{"formula": "Ba4GaTaO8", "sg": "#65", "case": "Rb_Ba (site 1 of 2), with 12.5% rubidium", "xc": "PBEsol", "net spin moment of the cell [μB]": 1, "largest spin moment on one atom [μB]": 0.200}
{"formula": "Ta5Pt", "sg": "#12", "xc": "EAM (force field)", "bulk modulus [GPa]": 190}